| formula | space group | system | method | remark | E_form [eV atom⁻¹] |
|---|---|---|---|---|---|
| ordered InSe0.5S0.5 | Pmn2_1, #31 | nanosheet, 1-layer-thick film | MACE-MPA-0+D3(BJ) (machine-learned potential) | - | -0.49 |
| K2LiGaAs2 | Cmce, #64 | - | hybrid DFT (HSE06) | doubtful: it includes the strain energy of another functional's geometry | -0.67 |
| MgNi4Ag4 | I4/mmm | - | BEEF-vdW | - | 0.11 |
| Cd2ZnTe3 | C2 | - | GAM | doubtful: it includes the strain energy of another functional's geometry | -0.34 |
| Be2Ag4SiGeTe8 | Amm2 | - | DFT (r2SCAN) | doubtful: it includes the strain energy of another functional's geometry | -0.14 |
| RbLiBr2 | P4/nmm | - | DFT (r2SCAN) | - | -1.95 |
| Mg6Sc6Zr2Ti | Fmmm, #69 | - | mBEEF | doubtful: it includes the strain energy of another functional's geometry | -0.03 |
| NpSeO5 | P2_1/m, #11 | - | rVV10 | - | -2.04 |
| TiNbMo5 | Fmm2, #42 | - | hybrid DFT (HSE06) | doubtful: it includes the strain energy of another functional's geometry | 0.00 |
| LiRuO3 | R3c, #161 | - | DFT (PBEsol) | - | -1.38 |
| WSeTe | C2/m, #12 | nanosheet, 1-layer-thick film | HSE06+D3(BJ) | doubtful: it includes the strain energy of another functional's geometry | -0.17 |
| Ge5Sb3 | Pm-3m, #221 | - | PET-OMat-S (machine-learned potential) | - | 0.21 |